Simulation summary

Crystal; Space group; System; Theory; Remark; Result
Ag7AuAlGeSb; Cm; -; r²SCAN; -; "density of states within about 0.4 eV of the Fermi level 0.296 states/eV per atom; shear modulus (Hill average) 20.93 GPa; Young's modulus (Hill average) 58.54 GPa; energy of mixing from Ag7AuAl2Sb and Ag7AuGe2Sb in the Cm structure 1.823 meV/atom; Poisson's ratio (Hill average) 0.399; longitudinal speed of sound in a polycrystal 3.541 km/s"
Y₄PdGa₁₂; Im3̄m; -; HISS; doubtful; density of states within about 0.4 eV of the Fermi level 0.186 states/eV per atom
Mn₂Pd₄SnSb; R3̄m; Pb-on-Sb substitution (Pb_Sb), 1/4 substitution; r²SCAN; -; "density of states within about 0.4 eV of the Fermi level 0.394 states/eV per atom; spin polarisation near the Fermi level -6.82 %; net spin moment of the cell 35.56 μB; largest spin moment on one atom 4.324 μB"
Ta₅WTiC₇; R3m; Nb-on-Ta substitution (Nb_Ta) (site 5 of 5), 20% Nb doping; r²SCAN+D3(BJ)-ATM; -; density of states within about 0.4 eV of the Fermi level 0.321 states/eV per atom
AlB2-type ZrB2; P6/mmm; Rh substituting for Zr, 1 in 8; LDA; -; density of states within about 0.4 eV of the Fermi level 0.223 states/eV per atom
Sr3Ni4Cu4; I-42m; Cd substituting for Cu, 1 in 12; HISS; -; density of states within about 0.4 eV of the Fermi level 0.184 states/eV per atom
Mg₃RhAg₂; P4/mmm; Mn-on-Mg substitution (Mn_Mg) (13-fold site), 1/12 substitution; r²SCAN+rVV10; -; "density of states within about 0.4 eV of the Fermi level 0.297 states/eV per atom; spin polarisation near the Fermi level 1.53 %; net spin moment of the cell 4.253 μB; largest spin moment on one atom 4.122 μB"
ScMnPb; P4/nmm; -; HISS; -; "density of states within about 0.4 eV of the Fermi level 0.255 states/eV per atom; spin polarisation near the Fermi level -36.82 %; largest spin moment on one atom 4.451 μB"